Task: estimate the r²SCAN result for LaCo4Ga8 (I4/mmm, tetragonal).
Answer: Curie temperature 337 K, mean field temperature 655 K, magnon bandwidth 688 meV, spin wave stiffness 510 meV Å² and exchange stiffness 5.9 pJ/m